{"compound": "gas-phase dissociation IrCp(py)⁺ (rearranged) → Ir(py)⁺ + Cp", "system": "py: pyridine", "method": "ωB97M-V//ωB97X-D3(BJ)", "remark": "not checked against measurements", "dissociation energy at 0 K [eV]": 4.77}
{"compound": "loss of one I atom from adsorbed SiI2 to the Ni/Si-terminated NiSi(111) surface, leaving SiI* and I*", "method": "rev-vdW-DF2", "remark": "the saddle has no imaginary mode on a rigid slab; the surface itself rearranges; the barrier may be too low, as DFT didn't follow the whole path", "I-Si distance in the transition state (breaking bond) [Å]": 3.82, "net Bader charge on the adsorbate in the transition state [e]": -0.32, "zero-point correction to the forward barrier [eV]": 0.00}
{"compound": "H/4H-SiC(0001) (one H on every first-layer Si)", "system": "reaction Si-H* + HfCl4 → Si-Cl* + HfHCl3, 10 Pa gas pressure, 0.98 nm² cell", "method": "transition-state theory on ωB97M-V//r2SCAN+rVV10", "remark": "r2SCAN+rVV10 missed its lab check on sticking probabilities; on the hexagonally stacked one of this polytype's two terraces", "Arrhenius activation energy of the reaction from the adsorbed state (250 °C) [eV]": 1.58, "log10 of the rate constant of the reaction from the adsorbed state in s⁻¹ (250 °C)": -3.5, "log10 of the reaction probability per collision (250 °C)": -16.8}
{"compound": "cobalt at a coherent Σ3 (111)[1-10] twin boundary in face-centered cubic copper", "system": "replacing Cu, 3.01 solute atoms per nm²", "method": "DFT (LDA)", "remark": "the solute's site lies off the boundary plane", "magnetic moment of the Co solute [μB]": 0.96}
{"compound": "GaAs", "space_group": "#216", "system": "(111) coherent twin boundary, rotation twin", "method": "r2SCAN with an RPA correction", "remark": "not checked against measurements", "fault energy [mJ/m²]": 20.9}
{"compound": "hybrid organosilica glass (SiCOH) with CH2 substituted for one in four bridging oxygens (simulation cell Si32C16O48H32)", "system": "reaction Si-C + H2 → Si-H + H-C of one molecule with one Si-C bond, a single 1.86 Å bond, picked for its low TS energy, between the attacked Si (bound to 1 O, 3 C) and the leaving C (bound to 2 H, 2 Si, angles to the bond 99°, 107°, 132°)", "method": "r2SCAN on r2SCAN+rVV10 geometries", "remark": "not checked against measurements; the glass is a bond-switching model", "energy of the molecule beside the bond before it reacts (relative to the free gas and the empty glass) [eV]": 0.09}
{"compound": "wurtzite GaN", "system": "vacancy–hydrogen complex (V_Ga–H_i), net spin moment: 1 μB for charge -1, 0 μB for charge -2", "method": "DFT (r2SCAN)", "remark": "such energies were too low in their lab check", "vertical emission energy if radiative (electron capture at charge -1) [eV]": 0.60, "vertical photoionization energy (electron release from charge -2) [eV]": 1.44, "vertical emission energy if radiative (hole capture at charge -2) [eV]": 0.93, "vertical photoionization energy (hole release from charge -1) [eV]": 1.77}
{"compound": "HfZrO4", "space_group": "Pc", "system": "Al on Zr's site, polar orthorhombic phase, Hf and Zr in alternate (001) planes, charge -1, atom: Al with 6 O at 1.90 to 2.11 Å, part of the defect", "method": "DFT (r2SCAN)", "Bader charge of Al (ground state) [e]": 2.52}
{"compound": "Ni_3 on single-layer WS2", "system": "most stable 3D or vertical isomer", "method": "r2SCAN+rVV10", "shortest Ni-Ni distance within the cluster [Å]": 2.34, "shortest distance to a surface S atom [Å]": 2.08, "net Bader charge on the cluster [e]": 0.62, "net Hirshfeld spin moment on the cluster [μB]": 2.0, "adhesion energy against the free cluster frozen in this shape (positive if bound) [eV]": 4.46}
{"compound": "β-Ga2O3", "space_group": "#12", "system": "substitutional nitrogen on the oxygen site (N_O), 3-coordinate O site, mean O–Ga bond length 1.91 Å, spin-only moments 1 μB (charge +2) and 0 μB (charge +1), charge +1 in a higher-lying local minimum", "method": "HISS", "remark": "this method missed its lab check", "transition level above valence band (+2/+1) [eV]": 2.86, "transition level below conduction band (+2/+1) [eV]": 2.53}
{"compound": "Ni5Al3", "space_group": "#65", "system": "top-surface normal (100), J in the surface plane, J ⊥ [001], single crystal, p = 0, b > a setting", "method": "r2SCAN + a Boltzmann size-effect model", "remark": "not checked against measurements; its bulk resistivity comes from a calculation that missed its lab check", "square-wire resistivity at 295 K (5 nm wide) [μΩ cm]": 63.1, "square-wire resistivity at 295 K (10 nm wide) [μΩ cm]": 40.4, "square-wire resistivity at 295 K (20 nm wide) [μΩ cm]": 29.0}
{"compound": "reactant complex of the gas-phase protolysis Si(CH3)3(N(CH3)2) + HCOOH → Si(CH3)2(N(CH3)2)(OCHO) + CH4", "system": "multiplicity = 1", "method": "ωB97X-D3(BJ)", "entropy at 298 K and 1 bar relative to the separated reactants [J/(mol K)]": -165.9, "N-H distance (additional bond between the two reactants) [Å]": 1.66, "N-H Mayer bond order (additional bond between the two reactants)": 0.15, "total Hirshfeld charge on the first reactant's atoms [e]": 0.14}
{"compound": "CH3OH(ads) → CH3O(ads) + H(ads) on the Ru(10-15) surface", "method": "r2SCAN+rVV10//rev-vdW-DF2", "remark": "not checked against measurements", "reaction energy (each species adsorbed separately) [eV]": -0.89}
{"compound": "bare, unpassivated (001) surface of the C54 polymorph of TiSi2", "system": "surface Si atom (bonded to Si and Ti, and to 2 O of the adsorbate; 0.4 Å above the adsorbate-free surface's top heavy atom) beside reacted O2 (split into 2 × O (on Si and Ti)), θ = 0.64 nm⁻²", "method": "RPBE ΔSCF on r2SCAN+rVV10 geometries", "remark": "its lab check passed, but had no case like this; the thin slab distorts; the surface is metastable, as it has a lower form; other products may be lower", "core-level Si 2p3/2 binding energy (from the Fermi level, calibrated to one measured line) [eV]": 100.43, "core-level Si 2p3/2 binding-energy shift (relative to the substrate's own line) [eV]": 1.35}
{"compound": "α-Al2O3", "space_group": "R-3c", "system": "Cl on O's site next to interstitial H, charge +2, C1 symmetry", "method": "HSE06 at r2SCAN's lattice", "bond length H-O (at the defect) [Å]": 0.983, "distance H···O (to the nearest acceptor that the defect's H faces) [Å]": 1.733}
{"compound": "Sn adatom on a free-standing 1T-SnS2 monolayer with a nearest-neighbour S divacancy across the layer, one vacancy in the top and one in the bottom face", "system": "in the ground-state configuration", "method": "r2SCAN+rVV10", "Hirshfeld moment of Sn [μB]": 0.00, "net spin moment [μB]": 0}
{"compound": "gaseous RhCp(CO)(OH2)", "system": "name: aqua(carbonyl)(cyclopentadienyl)rhodium", "method": "ωB97M-V without VV10//ωB97X-D3(BJ)", "remark": "not checked against measurements", "mean static electronic polarizability [Å³]": 16.6}
{"compound": "Mo(N) Σ3 (112)/[1-10] symmetric tilt grain boundary, bcc Mo host with N at the boundary", "system": "area per solute atom of 0.73 nm²", "method": "DFT (r2SCAN)", "remark": "only its sign was checked against measurements", "Rice-Wang change in the work of separation per solute atom (negative if embrittling) (solute left where the cleavage finds it) [eV]": -0.46, "change in the work of separation per area (solute left where the cleavage finds it) [J/m²]": -0.10}
{"compound": "gas-phase reaction Al(Me-amd)I2 → AlI2 + Me-amd", "system": "Me-amd: N,N'-dimethylacetamidinate", "method": "ωB97M(2)//PBE0-D3(BJ)", "remark": "not checked against measurements", "reaction enthalpy at 298 K [kJ/mol]": 506.8}
{"compound": "amorphous In-Ga-Zn oxide (In:Ga:Zn = 3:1:2)", "system": "O atom (bonded to 1 Ga and 3 Zn; 2.72 Å from the defect) at interstitial H (charge -1; as H on metal; nearest metals In at 1.7 Å, Zn at 2.4 Å, Zn at 2.4 Å, Zn at 2.5 Å and In at 2.8 Å)", "method": "DFT (r2SCAN)", "remark": "such values missed their lab check; a learned potential made the glass; usually not the lowest form at this charge", "quadrupole coupling C_Q of ¹⁷O [MHz]": -1.89, "field-gradient asymmetry η": 0.58}
{"compound": "SiH3F on Si-terminated tetragonal MoSi2(112)", "method": "detailed balance with unit sticking on optB88-vdW//rev-vdW-DF2", "remark": "the same calculation in rev-vdW-DF2 missed its lab check on binding energies", "log10 of the desorption rate constant in s⁻¹ (200 °C)": 11.8, "log10 of the desorption rate constant in s⁻¹ (300 °C)": 12.2, "log10 of the desorption rate constant in s⁻¹ (400 °C)": 12.5}
{"compound": "W substituting for Ru at the Σ3 (111)[1-10] symmetric tilt grain boundary in CsCl-type RuAl", "system": "one solute atom per 0.62 nm²", "method": "DFT (r2SCAN)", "remark": "not checked against measurements; the fracture surfaces are metastable", "Rice-Wang change in the work of separation per solute atom (negative if embrittling) (solute at its most stable site on either fracture surface) [eV]": -0.61, "change in the work of separation per area (solute at its most stable site on either fracture surface) [J/m²]": -0.16, "free-surface segregation energy from a substitutional site in bulk RuAl (negative if bound) (solute at its most stable site on either fracture surface) [eV]": -1.41}
{"compound": "an adatom of W on free-standing monolayer 2H-MoTe2", "method": "hybrid DFT (HSE06)", "remark": "the same atoms are lower as another defect; such values missed their lab check", "transition level above valence band (+1/0) [eV]": 0.54, "transition level below conduction band (+1/0) [eV]": 1.03, "transition level relative to the vacuum level (+1/0) [eV]": -4.67}
{"compound": "a shorted capacitor of polar (Pca21) ZrO2 (001) between N-ended WN(0001) electrodes", "system": "8 cation planes thick, NiAs-type WN strained to fit the film, abrupt single-domain model, polarization counted from cubic fluorite, planes counted from the interface that the polarization points away from", "method": "r2SCAN+rVV10", "remark": "not checked against measurements; the electrode is strained by up to 6.8%; an electrode reconstructed", "mean cation Bader charge in cation plane 7 [e]": 2.68, "mean cation Bader charge in cation plane 8 [e]": 2.60}